[GGA-PBE] Zr3TeS5, two-dimensional (2D) nanosheet (remark: doubtful: it includes the strain energy of another functional's geometry): energy of mixing from ZrTe2 and ZrS2 as such sheets = 1.023 meV/atom